optB88-vdW//rev-vdW-DF2 run on reaction TaCp(CO)4* → Ta(CO)4* + (Cp)* on Al-terminated Al3Ta(110) (remark: the same calculation in rev-vdW-DF2 missed its lab check) finished: activation energy (E_a) relative to the adsorbed reactant state = 0.64 eV, E_TS − E(gas-phase reactant) = -0.25 eV